1. cubic In₂O₃, aluminum-nitrogen pair (Al_In–N_O), charge +2, C1 symmetry, local vibrational mode: the highest of 3 found about its light atoms, mainly a stretch of O-N: r2SCAN (remark: its lab check passed, but had no case like this) ω_harm 1024 1/cm, harmonic wavenumber after ¹⁴N → ¹⁵N isotopic substitution at the defect N atom 1007 1/cm, harmonic vibrational frequency with ¹⁸O substituted for ¹⁶O at an O site 1.38 Å from the defect N atom 997 1/cm